| Compound | Space group | Functional | Remark | net spin moment [μ_B/atom] |
|---|---|---|---|---|
| PtSn15Te16 | Im-3m | r2SCAN+rVV10 | - | 0.00 |
| orthorhombic Ta2Pt3Se8 (tantalum platinum selenide) | #55 | r2SCAN+rVV10 | - | 0.00 |
| rhombohedral GaGeSe | #166 | HSEsol | - | 0.00 |
| tetragonal intermetallic Ho5Co2Bi | #140 | r2SCAN+rVV10 | 4f moments left out | 0.00 |
| Ni7Sn | P-6m2 | r2SCAN meta-GGA | - | 0.46 |
| monoclinic ordered Ba0.2Sr0.8O | #12 | r2SCAN+U | - | 0.00 |
| monoclinic CuNi8Rh15O32 (copper nickel rhodium oxide) | #8 | r2SCAN+U | the magnetic order is undecided | 0.04 |
| hexagonal intermetallic Mg6AgTl | #187 | r2SCAN meta-GGA | - | 0.00 |
| scheelite-type YVO4 | I41/a | r2SCANh | - | 0.00 |
| triclinic Al7Si16AsO48 | #1 | r2SCAN+rVV10 | - | 0.00 |
| tetragonal Ca2GeO4 | #142 | r2SCAN meta-GGA | - | 0.00 |
| orthorhombic BaLaGaO4 (barium lanthanum gallium oxide) | #19 | r2SCAN+rVV10 | - | 0.00 |